Simulation summary

phonons alone in PBEsol, with the spins held in order, at 300 K predicts that Li3Mn4FeNi3CuGe4 in P-43m, no. 215 has a phonon-limited electrical resistivity at 300 K of 26.50 uOhm cm and an electron MFP for e-ph scattering ℓ_e-ph(300 K) of 9.1 nm.
DFT-r2SCAN predicts that Rb3TlO3 in C2/m, no. 12 has a density ρ of 5.30 g/cc, an E_compound − E_competing phases of 9 meV/atom and a cohesive energy (E_coh) of 3.02 eV/atom.
Boltzmann equation in PET-MAD, on a structure that the potential relaxed and DFT didn't predicts that CuIrO2 in R-3m (temperature: 300) has a ratio of coherences' conductivity κ_C to total lattice thermal conductivity at 300 K (Boltzmann equation, machine-learned force field) of 0.66 %, a four-phonon scattering fraction for heat-carrying phonons at 300 K (BTE, MLIP) of 19.5 %, a thermal-conductivity-weighted median phonon mean free path at 300 K from the BTE with a machine-learning interatomic potential of 36.6 nm, a lattice contribution to the a-axis thermal conductivity at 300 K (MLFF + BTE) of 20.53 W/m-K, a lattice thermal conductivity along the b axis at 300 K from the Boltzmann transport equation with a machine-learning potential of 20.53 W/m-K and a κ_L along c at 300 K (MLIP-BTE) of 19.48 W/m-K.
DFT-HSE06 gives YP3N6 in Fdd2, no. 43 a computed bandgap energy of 4.62 eV.
Boltzmann equation in PET-MAD, on a structure that the potential relaxed and DFT didn't gives germanium(IV) selenide (GeSe2) in I-42d, no. 122 (temperature: 300) an average κ_L at 300 K (MLIP, BTE) of 4.04 W/m-K, a lattice contribution to the thermal conductivity at 300 K, maximum over all directions (Boltzmann transport, machine-learnt potential) of 4.95 W/m-K, a κ_L along the lowest-κ direction at 300 K (MLIP, BTE) of 3.59 W/m-K, a MLIP-based Boltzmann-transport lattice thermal conductivity anisotropy (highest/lowest direction) at 300 K of 1.38, a κ_L,avg (300 K, isotopically pure, BTE, MLIP) of 4.18 W/m-K and a MLIP-predicted mean relative line width of the phonon modes at 300 K from the Peierls-Boltzmann equation of 0.87 %.
DFT-PBEsol predicts that the (10-12) surface of Ti2VC3 in P6_3/mmc, no. 194 has a surface energy σ of 2.72 J/m2.
DFT-PBEsol gives CaRhH3 in Pm-3m, no. 221 a computed bandgap energy of 0.00 eV.
DFT-r2SCAN gives Zr5Ti4 in P6/mmm, no. 191 a mean atomic volume of 20.9 Å^3/atom.
DFT-r2SCAN gives Y7ZrW4N16 in P-1, no. 2 a mean atomic volume of 15.2 Å^3/atom.
r2SCAN+rVV10 predicts that HgAs in P-3m1, no. 164 has a bulk modulus K of 26 GPa.
anisotropic Eliashberg theory in r2SCAN gives Ti3NbW2C6 in C2/m an anisotropic Eliashberg T_c (r2SCAN) of 11.8 K.
DFT-r2SCAN gives K2GaAlSn4 in P21 a density ρ of 4.61 g/cc, an E_compound − E_competing phases of 3 meV/atom and a cohesive energy (E_coh) of 2.86 eV/atom.
DFT-HSE06 predicts that Si3PON5 in P21 has a computed bandgap energy of 6.33 eV.
DFT-HSE06 gives SnSe2 in P-3m1 a computed minimum vertical gap between the valence and conduction bands of 1.86 eV, a density ρ of 5.23 g/cc and an E_compound − E_competing phases of -58 meV/atom. Measurements on it find a smallest direct gap of 1.62 eV (CdI2 type (C6), direct transition, optical absorption) and a density of 6.01 g/cm³ (trigonal).
Boltzmann equation in the hybrid HSE06 predicts that CuRhO2 in P6_3/mmc, no. 194 has a relative coherence contribution to the lattice thermal conductivity at 300 K (BTE, HSE06) of 1.00 %, a κ_ph anisotropy ratio (max/min, 300 K, HSE06-BTE) of 1.22, a lattice contribution to the thermal conductivity at 300 K, minimized over direction (Boltzmann equation, HSE06 hybrid functional) of 90.00 W/m-K, an average phonon linewidth-to-frequency ratio at 300 K from the Boltzmann transport equation with HSE06 of 0.40 % and an average lattice thermal conductivity at 300 K (HSE06) of 103.4 W/m-K.
DFT-HSE06 predicts that Mg5Ge2N6 in Pmma, no. 51 has a computed bandgap energy of 2.71 eV.
r2SCAN+rVV10 gives the (111) surface of aluminium antimonide (AlSb) in Pa-3, no. 205 a surface energy σ of 0.72 J/m2.
Boltzmann equation in r2SCAN+U predicts that La7Mo7O30 in R-3, no. 148 (temperature: 300) has a mean relative phonon linewidth at 300 K (BTE, r2SCAN+U) of 2.49 % and a relative contribution of phonon coherences to the lattice thermal conductivity at 300 K (BTE, r2SCAN+U) of 22.61 %.
DFT-r2SCAN predicts that Zn2NiTi3O9 in P-3, no. 147 (remark: the magnetic order is undecided) has a largest atomic magnetic moment of 1.63 μ_B, a magnetization of 0.15 T and an energy of the lowest non-ferromagnetic order relative to the ferromagnetic state of 0.0 meV per magnetic atom.
DFT-r2SCAN predicts that HfCu in P4/nmm, no. 129 has a direction-averaged CLTE at 300 K (full QHA with r2SCAN) of 10.1 ppm/°C, a fraction of the positive contribution to thermal expansion canceled by modes with negative Grüneisen parameters at 300 K (r2SCAN) of 0.00 % and a per-kelvin thermal expansion mismatch stress on a silicon wafer (using the r2SCAN expansivity) of 1.56 MPa/K.
r2SCAN+rVV10 predicts that the (11-20) surface of cesium hexafluorotantalate(V) (CsTaF6) in R-3, no. 148 has an ionization energy of 9.95 eV.
DFT-r2SCAN predicts that Cu3AuBe4 in R3, no. 146 has a net magnetic moment μ of 0.00 μ_B/atom.
DFT-r2SCAN predicts that LaTiSbO6 in P312, no. 149 has a r2SCAN phonon thermal conductivity in the a direction at 300 K from Boltzmann transport theory of 5.30 W/m-K, a lattice contribution to the thermal conductivity along b at 300 K (Boltzmann transport, r2SCAN meta-GGA) of 5.30 W/m-K, a phonon thermal conductivity along the c axis at 300 K from r2SCAN Boltzmann transport calculations of 4.29 W/m-K, a phonon MFP at 50% of cumulative κ_L at 300 K from the Boltzmann transport equation with r2SCAN of 15.6 nm, an average LTC at 300 K excluding isotope scattering, from r2SCAN Boltzmann transport calculations of 4.98 W/m-K and a Γ_4ph/Γ_total of heat-carrying phonons at 300 K (r2SCAN, BTE) of 4.4 %.
DFT-r2SCAN gives Ta3Nb2C4N in C2/m, no. 12 a density ρ of 11.83 g/cc, an E_compound − E_competing phases of 41 meV/atom, a cohesive energy (E_coh) of 7.98 eV/atom and a density of states at the Fermi energy of 0.30 per eV per atom.